Simulation summary

formula & system & theory & remark & molecular E$_{ads}$, negative for exothermic adsorption [eV] \\
\hline
amorphous Si$_{3}$N$_{4}$ surface with 4.3 NH$_{2}$ nm⁻² and 4.3 NH nm⁻² & H2O adsorbed on a full inhibitor layer of pivalic acid (bound by tBuCOOH + NH2* → C5H9O2* + NH3; 3.4 per nm²), 1.16 nm² supercell & ωB97M-V//r2SCAN+rVV10 & r2SCAN+rVV10 missed its lab check on layers' densities and losses; one patch of a glass that a learned potential made; the slab has a lower form & -0.42 \\
a-SiO$_{2}$ slab with 4.1 surface OH per nm² & SiCl4 adsorbed, 1.45 nm² supercell & optB88-vdW//r2SCAN+rVV10 & not checked against measurements; one patch of a glass that a learned potential made; the reference surface relaxed to a lower form; the slab has a lower form & -0.79 \\
clean (110) facet of W & tris(tert-butoxy)(hydroxy)silane adsorbed, 1.13 nm² supercell & optB88-vdW//r2SCAN+rVV10 & not checked against measurements; crowded by its periodic images; the adsorbed molecule has a nearly broken bond & -1.61 \\
clean (111) facet of Cu & trimethoxy(phenyl)silane adsorbed, 1.48 nm² supercell & optB88-vdW//r2SCAN+rVV10 & not checked against measurements & -0.89 \\
a-Al$_{2}$O$_{3}$ slab with 7.2 surface OH per nm² & MoO2Br2 adsorbed, 1.11 nm² supercell & ωB97M-V//r2SCAN+rVV10 & not checked against measurements; includes a surface proton's move; one patch of a glass that a learned potential made; the slab has a lower form & -1.80 \\
clean (110) facet of Mo & trimethylindium adsorbed, 1.12 nm² supercell & r2SCAN+rVV10 & - & -0.73 \\
clean (0001) facet of Ru & RuO4 adsorbed on a full inhibitor layer of butylphosphonic acid (bound by BuPO3H2 → PC4H10O3* + ½ H2; 5.7 per nm²), 1.57 nm² supercell & rev-vdW-DF2//r2SCAN+rVV10 & not checked against measurements; the adsorbed precursor is ionized, so this holds only at about one per cell; the reference layer relaxed to a lower form & -1.00 \\
amorphous HfO2 with 6.7 OH per nm² & MoO2Cl2 adsorbed on a full inhibitor layer of trimethoxy(propyl)silane (bound by Si(nPr)(OMe)3 + H* → SiC5H13O2* + CH4O; 2.5 per nm²), 1.19 nm² cell & rev-vdW-DF2//r2SCAN+rVV10 & not checked against measurements; one patch of a glass that a learned potential made & -0.34 \\